When NiCuAl (P3m1, no. 156) is calculated with DFT-PBEsol, the a is 2.648 angstrom, the c-axis lattice parameter is 5.960 angstrom, the crystallographic density Dx is 6.848 g cm⁻³ and the mean nearest-neighbor separation is 2.458 angstrom. We ran DFT-PBEsol on zinc-blende gallium arsenide (F-43m, no. 216) (under 1.5 GPa) and found that its a is 5.624 angstrom, its crystallographic density Dx is 5.400 g cm⁻³, its mean nearest-neighbor separation is 2.435 angstrom, its minimum first-shell distance around Ga is 2.435 angstrom, its longest center-to-vertex distance in the Ga coordination polyhedron is 2.435 angstrom and its relative change in volume ΔV/V0 is -1.942 %. As measured, GaAs (F-43m) at ambient pressure has a density of 5.32 g/cm³ (semi-insulating). As measured, GaAs (zincblende, F-43m) at ambient pressure has a = 5.653 Å (300 K). When tetragonal PWO is calculated with DFT-PBEsol, the a is 5.465 angstrom, the c-axis lattice parameter is 11.91 angstrom, the crystallographic density Dx is 8.499 g cm⁻³, the mean nearest-neighbor separation is 1.932 angstrom and the average distance d_avg from W to the 4 nearest atoms is 1.800 angstrom. As measured, it has a = 5.456, c = 12.02 Å (tetragonal) and a density of 8.23 g/cm³ (scheelite, single crystal, X-ray density, X-ray diffraction). We ran DFT-PBEsol on Mo2AsP (P-6m2) and found that its a is 3.252 angstrom, its c-axis lattice parameter is 6.520 angstrom, its crystallographic density Dx is 8.279 g cm⁻³ and its mean nearest-neighbor separation is 2.463 angstrom.